RPBE predicts that the jump of one solute Ti atom into a neighboring Ir vacancy in Ir (Fm-3m) (2.72 Å jump with fractional vector 0, 0.5, 0.5) (remark: not checked against measurements) has an energy barrier E_b of 1.47 eV. DLPNO-CCSD(T)/CBS//B3LYP-D4 plus ωB97M-V/SMD solvation gives the Zr(OH)3-NH2 + HF reaction in water (Zr–N cleavage, cluster model of an oxidized Zr nitride surface) (3 further explicit waters, etchant at 1 mol/L, a path on which the metal first binds the new group) (remark: this method missed its lab check; includes the metal's uptake of water; the metal may hold too few waters) a ΔG(separated reactants → reactant complex) at 25 °C of -87.8 kJ mol⁻¹, a ΔG_TS1 relative to the sum of the isolated reactants (Zr–F bond making, T = 25 °C) of -48.2 kJ mol⁻¹, a ΔG of the intermediate vs. separated reactants (bond intact, new ligand other than H2O on the metal, 25 °C) of -127.3 kJ mol⁻¹, a Gibbs free energy of TS2 (Zr–N bond cleavage) relative to the separated reactants at 25 °C of -75.1 kJ mol⁻¹ and a Gibbs free energy of the product complex relative to the separated reactants at 25 °C of -114.1 kJ mol⁻¹. B3LYP-D4/C-PCM with 12 explicit outer waters predicts that [ZrCl3(OH)2(H2O)]⁻ dissolved in water (octahedral, singlet) has an average first-shell Zr–Cl distance of 2.583 Å, an average Zr–OH bond length of 1.974 Å, a d_avg(Zr–OH₂) of 2.278 Å, a n_HB donated to outer-shell waters of 4 and a number of H-bonds accepted from outer-shell waters of 8. HSE06 (partly with r2SCAN force constants) + T-matrix and Boltzmann transport predicts that interstitial H in bixbyite In2O3 (Ia-3) (charge +1, no free-carrier scattering) (remark: the same calculation in r2SCAN missed its lab check on dopants that give free carriers; the defect's scattering is probably a little low) has a defect concentration for a 10% reduction in lattice thermal conductivity at 300 K of 2.7e+20 cm^-3. PBE0-D3(BJ) predicts that the gas-phase reaction Ta(NtBu)(NEt2)3 + H2 → Ta(NtBu)H(NEt2)2 + HNEt2 (remark: not checked against measurements) has an enthalpy of activation at 298 K (one step, relative to separated reactants) of 98.3 kJ mol⁻¹ and an Eyring activation entropy of one step at 298 K and 1 bar, with separated reactants as reference of -128 J/(mol K). r2SCAN+rVV10 predicts that the reaction phenol → OPh* + H* (by O-H scission) on amorphous Al2O3 with 7.2 OH/nm² (1.11 nm² cell) (remark: one patch of a glass that a learned potential made; the slab has a lower form) has a length of the H-O bond created by the reaction, measured in the product of 0.98 Å and a length of the O-Al bond created by the reaction, measured in the product of 1.76 Å. r2SCAN+rVV10 gives the reaction Hhfac → hfac* + H* (by O-H scission, opening one of the surface's Si-N bonds; Hhfac = hexafluoroacetylacetone (enol)) on a-Si3N4 surface bearing 4.3 NH2 groups and 4.3 NH groups per nm² (1.16 nm² cell) (remark: one patch of a glass that a learned potential made; the slab has a lower form) a QTAIM charge of the reacting Si atom at the transition state of 3.19 e, a QTAIM charge of the reacting N atom at the transition state of -1.62 e and a QTAIM charge of the reacting H atom at the transition state of 0.41 e. r2SCAN-D4//ωB97X-D3(BJ) gives the gas-phase dissociative electron attachment e⁻ + RhCp(C2H4) → Rh(C2H4)⁻ + Cp (remark: not checked against measurements) a thermochemical threshold at 0 K of 2.61 eV. RPBE at r2SCAN's lattice predicts that the H–H complex (H_i–H_i) in beta-Ga2O3 (C2/m) (charge 0, Cs symmetry, local vibrational mode: the highest of 4, mainly a stretch of H-H) (remark: the structure may be metastable in r2SCAN) has a harmonic vibrational frequency of 4299 1/cm. RPBE + defect scattering theory predicts that a substitutional Be atom in Rh (Fm-3m) has a specific residual resistivity (dilute limit) of 3.28 μΩ cm per at.%. PBEsol on r2SCAN+rVV10 geometries gives Ca-alloyed BaTiO3 perovskite with 3 Ca on the Ba sublattice per 8 formula units (one quasi-random cell, stress-free, space group Pmm2, pseudocubic axes a ≤ b ≤ c) (remark: not checked against measurements) an average Born effective charge of Ca along the a axis of 2.56 e, an average Ca Born charge Z* parallel to b of 2.55 e, a ⟨Z*_cc⟩ of Ca of 2.59 e, an average Born effective charge of Ba along the a axis of 2.71 e, an average Ba Born charge Z* parallel to b of 2.73 e and a ⟨Z*_cc⟩ of Ba of 2.89 e. a collision-limit estimate on r2SCAN-D4//PBE0-D3(BJ) gives the gas-phase reaction Pt(CO)3(PEt3) → Pt(CO)2(PEt3) + CO (remark: not checked against measurements) an upper-limit estimate of log10(k_∞ / s⁻¹) at T = 200 °C of 8.8, an upper-limit estimate of log10(k_∞ / s⁻¹) at T = 300 °C of 10.5 and an upper-limit estimate of log10(k_∞ / s⁻¹) at T = 400 °C of 11.7. transition-state theory on RPBE with r2SCAN+rVV10's prefactor predicts that a single Au adatom at an A step (with a square microfacet) of Au(111) (remark: the same calculation in r2SCAN+rVV10 missed its lab check on barriers) has a step-edge diffusion hop rate per path along the lower side of the step at 25 °C of 260000 s⁻¹, a step-edge diffusion hop rate per path along the lower side of the step at 100 °C of 6.7e+06 s⁻¹, a step-edge diffusion hop rate per path along the lower side of the step at 250 °C of 2.7e+08 s⁻¹ and a step-edge diffusion hop rate per path along the lower side of the step at 400 °C of 2.1e+09 s⁻¹. HSE06 on r2SCAN+rVV10 geometries gives rock salt AlN with Gd on 25% of the cation sites (stress-free, one quasi-random Al36Gd12N48 cell) (remark: this method missed its lab check; 4f levels left out) a computed electronic band gap (counting any defect levels) of 2.85 eV. ωB97X-D3(BJ) predicts that the gas-phase reaction Hf(CH3O)3Cp + SiF(OH)(OSiH3)2 → Hf(OSiF(OSiH3)2)(CH3O)3 + CpH (second reactant: a molecular model of a silanol beside a fluoride; surface modeled: silica) has a singlet TS entropy relative to isolated reactants (T = 298 K, p = 1 bar) of -259.0 J/(mol K) and a ΔE_ZPE (singlet TS minus separated reactants) of -4.2 kJ mol⁻¹. PBE0-D3(BJ) predicts that the gas-phase reaction GaBr3(C2H4) → GaBr3 + C2H4 (remark: a ligand is only loosely held) has an interatomic distance from gallium to the carbon atom of the leaving ligand in the reactant of 2.601 Å, a total Wiberg-Mayer bond order to the leaving ligand of 0.30, a net Bader charge on the leaving group in the reactant of 0.12 e and a D_e to unrelaxed fragments of 66 kJ mol⁻¹.